First-principles data

* defect chalcopyrite CdGa2Se4, Ge_Ga (site 1 of 2), 1 in 10: r²SCAN lattice constant a 5.811 Å, lattice constant c 10.90 Å, mean distance from the doped site to its 4 nearest neighbours 2.546 Å, change in volume per atom 0.504 %
* InGaSe2 in Cm, sheet, 2 layers: PBE+D3(BJ) mean electron effective mass 0.15 m_e
* AgCuS (silver copper sulfide) in Cmcm, Zn_Cu, 25% Zn: SCAN calculated gap between filled and empty levels 0.000 eV
* full-Heusler Co2ZrGa(110) surface, 8.5 Å film: PBEsol surface energy 2.0 J/m2
* zinc-blende GaP in F-43m, (110) surface, 7.7 Å film: PBE (remark: doubtful: it includes the strain energy of another functional's geometry) surface energy 0.8 J/m2; vs observed: surface energy = 0.94 J/m² ((110) face, fracture energy, fracture experiments)
* Ti2GaC MAX phase in P6_3/mmc: PBEsol density of states within about 0.4 eV of the Fermi level 0.380 states/eV per atom
* Na2Mg2SbAs in Pmma, Se_Sb, 1 in 4: PBEsol calculated widest gap near the Fermi level 0.690 eV, calculated gap between filled and empty levels 0.000 eV
* InGaSb2 in P3m1, (11-20) surface, 8.9 Å film: HSE03 electron affinity 3.7 eV
* CdSnS2 (cadmium tin sulfide) in P4/mmm, (110) facet, 11.1 Å film: PBEsol surface energy 0.3 J/m2
* Si2GeO6 in C2, Cu_i×, 54-atom cell, from the pure elements: WC (remark: doubtful: it includes the strain energy of another functional's geometry) formation energy 3.5 eV
* NbW3S8 (niobium tungsten sulfide) in Pmm2, Nb_W× (site 3 of 3), 24-atom cell, from the pure elements: MACE-MPA-0 (machine-learned potential) (remark: doubtful: it includes the strain energy of another functional's geometry) formation energy -0.4 eV
* intermetallic Ag3Cu3Sn2 in Pm: PBE+D3(BJ) density of states within about 0.4 eV of the Fermi level 0.239 states/eV per atom
* cotunnite-type CaH2 in Pnma, (100) surface, 5.9 Å film: PBE surface energy 0.5 J/m2
* NaBiSe2 (sodium bismuth selenide) in R3m, (11-20) facet, 9.8 Å film: PBE (remark: doubtful: it includes the strain energy of another functional's geometry) surface energy 0.1 J/m2
* SnSb2Te4 in R-3m: r2SCAN+rVV10 calculated band gap 0.4 eV
* InGaPSb in P3m1: HSE06 calculated band gap 0.7 eV